Calculated properties

According to r2SCAN+rVV10, Cs₃Y₆Sb₂AsTe₆ [P3̄1m] has a total magnetic moment per atom of 0.00 μ_B/atom.
According to r2SCAN, LiPr2TaO6 [P21/c] (remark: 4f moments left out) has a total magnetic moment per atom of 0.00 μ_B/atom.
At the r2SCAN+rVV10 level, PbSnTe₂ [P4/mmm] shows a total magnetic moment per atom of 0.00 μ_B/atom.
At the r2SCAN level, ZrO(OH)₂ [P2₁/c] shows a total magnetic moment per atom of 0.00 μ_B/atom.